Computed values

Within r2SCAN with semicore states, an O atom (bonded to 1 In and 3 Zn at 1.97 to 2.21 Å) in amorphous In-Zn-O with In:Zn = 1:2 (non-defective cell, melt-quench realization 7) (remark: such values missed their lab check; a learned potential made the glass) is found to have a quadrupole coupling C_Q of ¹⁷O of 1.89 MHz. Within LAK on r2SCAN geometries, an O atom (bonded to 2 Ga and 2 Zn; 3.55 Å from the defect) at interstitial H (charge -1; as a hydroxyl; nearest metals Zn at 2.6 Å, Ga at 2.6 Å, Zn at 2.7 Å, Zn at 2.8 Å and Ga at 2.9 Å) in amorphous Ga-Zn-O with Ga:Zn = 1:1 (remark: such values missed their lab check; a learned potential made the glass; metals trap two of the electrons; the sign means little, as η is near 1) is found to have a quadrupole coupling C_Q of ¹⁷O of -2.41 MHz. An O atom (bonded to 1 In and 3 Zn; 3.83 Å from the defect) at interstitial H (charge +1; as a hydroxyl; nearest metals Zn at 2.4 Å, In at 2.5 Å, Zn at 2.5 Å, In at 2.9 Å and Zn at 3.1 Å) in amorphous In-Zn-O with In:Zn = 2:1 was studied in LAK on r2SCAN geometries (remark: such values missed their lab check; a learned potential made the glass), where its quadrupole coupling C_Q of ¹⁷O equals 2.01 MHz. An O atom (bonded to 2 In and 1 Ga; 3.89 Å from the defect) at an O vacancy (charge +2; the missing O was bonded to 1 In and 2 Ga; nearest metals Ga at 1.9 Å, Ga at 2.1 Å, In at 2.4 Å, In at 3.4 Å and In at 3.6 Å) in amorphous In-Ga oxide (In:Ga = 1:1) was studied in HSE06 on r2SCAN geometries (remark: such values missed their lab check; a learned potential made the glass; the sign means little, as η is near 1), where its quadrupole coupling C_Q of ¹⁷O equals 4.78 MHz.